Q: What does r2SCAN+rVV10 give for single Cd atom on free-standing ML 1H-MoTe2 with one empty Te column (remark: not checked against measurements; may not be converged; a trap on the path costs more to leave)?
A: The ΔE‡ for passage through the sheet, relative to the landing site is 0.65 eV.